Computed values

a (10-11)-oriented AlB2-type chromium diboride surface (thickness t = 5.8 Å) was studied in DFT (r2SCAN), where its net magnetic moment μ equals 0.34 Bohr magnetons per atom.
Within DFT-PBEsol, a film, in (010) orientation, of Ir2MnTe6 (thickness: approx. 8 Å, indexing: ordered cell, substitution: Nb for outermost Ir) is found to have a net magnetic moment μ of 0.44 Bohr magnetons per atom.
Within DFT (r2SCAN), a film, in (100) orientation, of Pt5Ag6 (slab thickness ca. 9 Å, Miller indices {211} in the underlying cubic lattice, Ni substitution at the outermost Pt positions) is found to have a net magnetic moment μ of 0.18 Bohr magnetons per atom.
Within DFT (r2SCAN), BaCrS3 (P6_3/mmc, hexagonal) is found to have a net magnetic moment μ of 0.41 Bohr magnetons per atom.
ZrW2Cr3N6 (P312) was studied in sX-LDA, where its net magnetic moment μ equals 0.53 Bohr magnetons per atom.
MnCoGe (P6_3/mmc, hexagonal) was studied in DFT-PBEsol, where its net magnetic moment μ equals 0.94 Bohr magnetons per atom. Experimentally, it has a saturation moment per atom of 0.92 μB (Ni2In type, approximate).
Within DFT (r2SCAN), a (11-20)-oriented CoPdNi3 surface (R3m, rhombohedral) (thickness t = 5.1 Å) is found to have a net magnetic moment μ of 0.93 Bohr magnetons per atom.
Within DFT (r2SCAN), a (100)-oriented Ta5Co surface (C2/m, monoclinic) (thickness t = 4.8 Å) is found to have a net magnetic moment μ of 0.36 Bohr magnetons per atom.
Within hybrid DFT (HSE06), a (11-20)-oriented manganese selenide surface (P6_3/mmc, hexagonal) (thickness t = 7.5 Å) (remark: not the ground state) is found to have a net magnetic moment μ of 2.50 Bohr magnetons per atom.
The (11-20) surface of CoNiCu3 (R3m) (3.7 Å film) was studied in SOGGA, where its net magnetic moment μ equals 0.49 Bohr magnetons per atom.
a (110)-oriented Ir2Co3 surface (I4/mmm, tetragonal) (thickness t = 5.6 Å) was studied in hybrid DFT (HSE06), where its net magnetic moment μ equals 1.55 Bohr magnetons per atom.
Within HSE06+D3(BJ), DySBr (Pmmn, orthorhombic) is found to have a net magnetic moment μ of 1.67 Bohr magnetons per atom.
Within HLE17, a (010)-oriented MnPdTe4 surface (C2/m, monoclinic) (thickness t = 4.0 Å) is found to have a net magnetic moment μ of 0.76 Bohr magnetons per atom.
Within DFT (r2SCAN), angelellite (Fe4As2O11) (remark: not the ground state) is found to have a net magnetic moment μ of 1.18 Bohr magnetons per atom.
a (11-20)-oriented TlCdCrCl6 surface (P312, trigonal) (thickness t = 13.0 Å) was studied in DFT (r2SCAN), where its net magnetic moment μ equals 0.33 Bohr magnetons per atom.
Within BEEF-vdW, Cs2IrClBr5 (I4mm, tetragonal) is found to have a net magnetic moment μ of 0.11 Bohr magnetons per atom.